First-principles data

Q: What does r²SCAN give for Ga$_{2}$ScAlO$_{6}$ (space group No. 1) (under biaxial strain of +0.5% in the (100) plane)?
A: The calculated bandgap energy is 3.8 eV.